* Cu3Au-type TaIr3: BLYP heat of formation -0.7 eV per atom
* InSiTe3 in #12: rVV10 heat of formation -0.2 eV per atom
* In2Al2PAs3 in #160: SevenNet-0 (machine-learned potential) heat of formation -0.4 eV per atom
* In3Se2S2 in #12: PET-OMat-S (machine-learned potential) heat of formation -0.5 eV per atom